rev-vdW-DF2 run on rhombohedral In₂ZnSe₄ (R3m), +3% biaxial strain in (0001), no Poisson relaxation finished: calculated band gap E_g = 0.00 eV; vs experiment: unstrained In2ZnSe4 (defect chalcopyrite, I-4): band gap = 1.82 eV (photoelectric)
DFT-HSE06 run on tetragonal SnTiBa₂O₆ (P4/mmm), ordered P4/mmm structure with 33% unlike-atom pairs finished: calculated band gap E_g = 3.34 eV
WC run on B2 RuTi, uniaxial strain ∥ [111]: -1.5% finished: calculated band gap E_g = 0.00 eV; vs experiment: unstrained RuTi (B2, Pm-3m): band gap = 0 eV (a metal, no gap)
DFT-PBEsol run on Cd5OTe4 (I-4m2) finished: calculated band gap E_g = 0.34 eV
rVV10 run on tetragonal Ni₄Rh (I4/mmm), +1% isotropic strain within the (001) plane finished: calculated band gap E_g = 0.00 eV
DFT (LDA) run on monoclinic CBr₃F₃Ge (C2/m) finished: calculated band gap E_g = 3.35 eV
HSEsol run on cubic Nb (Fd-3m) finished: calculated band gap E_g = 0.00 eV; vs experiment: Nb (Im-3m): band gap = 0 eV (a metal, no gap)
AM05 run on hexagonal CrMo₂N (P6₃/mmc) finished: calculated band gap E_g = 0.00 eV
mBEEF run on tetragonal Ni₁₀RhCo (I4/mmm) finished: calculated band gap E_g = 0.00 eV
r2SCAN+SOC run on Ag4SnBi (F-43m) finished: calculated band gap E_g = 0.00 eV
vdW-DF3-opt1 run on trigonal PbSrK₂Ge₂O₇ (P3) finished: calculated band gap E_g = 3.35 eV
mBEEF run on orthorhombic Ti₂Pb₂O₅ (Pmmm) finished: calculated band gap E_g = 0.00 eV
DFT-HSE06 run on trigonal InSbSSe₂ (P3m1) finished: calculated band gap E_g = 0.86 eV
MS2 run on trigonal Mo₂CrSi₂C₅ (P3m1) finished: calculated band gap E_g = 0.00 eV
CAM-B3LYP run on monoclinic PbMg₂O₄ (C2/m) finished: calculated band gap E_g = 5.67 eV
SCAN+rVV10 run on orthorhombic C₁₄H₈ClNO₂ (P2₁2₁2₁), under an applied pressure of 4.5 GPa (remark: doubtful: the cell isn't fully relaxed) finished: calculated band gap E_g = 1.78 eV
DFT-HSE06 run on orthorhombic ordered Hf₂Fe₂CuRhAl₀.₅In₁.₅ (Fmm2) (remark: not the ground state) finished: calculated band gap E_g = 0.00 eV
AM05 run on tetragonal CuRuTi (I4mm) finished: calculated band gap E_g = 0.00 eV
DFT-HSE06 run on CsGeBiI6 (P312) finished: calculated band gap E_g = 3.11 eV
DFT-PBEsol run on tetragonal ordered K₀.₅Li₀.₅Sn₂Br₅ (I422), same cell size and shape as KLiSn₄I₁₀ finished: calculated band gap E_g = 2.30 eV
DSH run on C8H8I4 (P21/c), +3% uniaxial strain along [010], other dimensions held finished: calculated band gap E_g = 4.63 eV
DFT-HSE06 run on rhombohedral Ti₂YLiO₆ (R3), same cell size and shape as LiScTi₂O₆ finished: calculated band gap E_g = 4.86 eV
HSE06+D3 run on monoclinic C₇H₅N (Pc) finished: calculated band gap E_g = 4.63 eV
DFT-HSE06 run on rhombohedral Cd₆PbS₃Se₄ (R3m) finished: calculated band gap E_g = 0.55 eV